Q: What does CCSD(T) with measured sublimation enthalpies give for the reaction RuCp2(g) + 45/4 O2(g) → Ru(s) + 10 CO2(g) + 5/2 H2(g) + 5/2 H2O(g)?
A: The reaction enthalpy at 298 K is -49.04 eV.